Simulation summary

tetragonal N1 Nb1 V1 (P4/nmm, #129) was studied in GGA-PBEsol, where its bulk modulus equals 284 GPa.
cubic Ba1 Ge2 O6 Pb1 (Fm-3m, #225) was studied in GGA-PBEsol, where its bulk modulus equals 169 GPa.
Within PET-OMat-S (machine-learned potential), orthorhombic C1 Nb3 (Cmcm, #63) is found to have a bulk modulus of 218 GPa.
tetragonal Ge2 Lu1 Os2 (I4/mmm, #139) was studied in r²SCAN, where its bulk modulus equals 170 GPa.
Zr4MoC4 (I4/m) was studied in GGA-PBEsol, where its bulk modulus equals 212 GPa.
Within PET-OMat-S (machine-learned potential), monoclinic Mn1 Ni6 Pd2 (C2/m, #12) is found to have a bulk modulus of 148 GPa.
Within MACE-MPA-0 (machine-learned potential), Ni4Cu3 (I4/mmm) is found to have a bulk modulus of 166 GPa.
La2CdZnAs2O2 (P-4m2) was studied in GGA-PBEsol, where its bulk modulus equals 73 GPa.
trigonal Ga2 Ni2 Sc1 Sr1 (P-3m1, #164) (on the lattice of SrScPt2Ga2) was studied in GGA-PBEsol (remark: doubtful: a control may not isolate what it is meant to, or may not be quite as described), where its bulk modulus equals 50 GPa.
Within MACE-MPA-0 (machine-learned potential), trigonal ordered Mg₂SnS₀.₅Te₂.₅ (P3m1, #156) is found to have a bulk modulus of 42 GPa.
tetragonal Te3 Zr1 (P4/mmm, #123) was studied in MACE-MPA-0 (machine-learned potential), where its bulk modulus equals 66 GPa.
Within GGA-PBEsol, cubic Au3 S4 Zr1 (P-43m, #215) is found to have a bulk modulus of 31 GPa.